{"compound": "Cs2CuInCl6", "space_group": "Fm-3m", "method": "HSEsol", "calculated bandgap energy [eV]": 1.37}
{"compound": "Mn2PdGa8", "space_group": "P4/mmm", "method": "r2SCAN", "calculated bandgap energy [eV]": 0.00}
{"compound": "Ga2MoO6", "space_group": "P21/c", "method": "r2SCAN", "calculated bandgap energy [eV]": 2.80}
{"compound": "CaZr2CN2", "space_group": "P-3m1", "method": "HSE06", "calculated bandgap energy [eV]": 0.00}